Compound, Symmetry, System, Method, Remark, Result
ordered ZnS0.625Te0.375, No. 1, -, DFT-PBEsol, -, a-axis lattice constant 7.944 Å; b 7.945 Å; lattice parameter c 13.61 Å
ScSb5Se3Te6, Cm, -, r²SCAN+D3(BJ), -, heat of formation -0.44 eV per atom
hexagonal Ta2N, No. 162, "neutral H_i, supercell of 27 atoms", LAK, -, D(E) averaged from about 0.4 eV below to about 0.4 eV above E_F 0.355 states/eV per atom
ScZrS, No. 129, "Mo_Sc, 1 out of 8", DFT-PBEsol, doubtful: the cell isn't fully relaxed, D(E) averaged from about 0.4 eV below to about 0.4 eV above E_F 0.812 states/eV per atom
MnFe2Al, No. 216, "neutral v_Fe (next to 4 Fe and 4 Mn), 32-atom cell, μ_i = μ_i(pure element)", DFT-r2SCAN, doubtful: the cell may not be fully relaxed, E_form 0.35 eV
Sr2AuIn3, Cm, "(010) surface, 7.3 Å film", PET-OMat-S (machine-learned potential), -, surface formation energy 0.59 J/m²
Sr2Cu, -, "thin (110)-oriented layer, about 8 Å thick, with magnesium in place of the outermost copper", DFT-HSE06, -, workfunction 2.95 eV
cubic Mg2Ge (1 1 1) surface, -, t_film = 14.7 Å, DFT-r2SCAN, -, ⟨d_NN⟩ 2.725 Å; z_max − z_min of the slab's atomic positions 12.49 Å; minimum interatomic distance 2.679 Å
Ru2CuAl3, -, "thin (010)-oriented layer, film thickness ~12 Å, {110}-oriented with respect to the parent cubic axes, Ir in place of the outermost Ru", DFT-r2SCAN, -, workfunction 4.68 eV
Cu2SiS3, No. 8, "Cl_S (next to 3 Cu and 1 Si), 1 out of 18", DFT-PBEsol, -, net magnetic moment of the simulation cell (spin only) 0.999 μB; max. atomic spin moment m_s 0.180 μB
CsCdAs (1 0 0) surface, No. 129, t_film = 11.5 Å, DFT-HSE06, -, surface formation energy 0.35 J/m²
Co2PdPtNi8, No. 12, -, DFT-PBEsol, -, volumetric mass density 10.96 g/cm3; ⟨d_NN⟩ 2.476 Å; a-axis lattice constant 7.112 Å; b 7.129 Å; lattice parameter c 5.601 Å; β (conventional cell) 108.5 °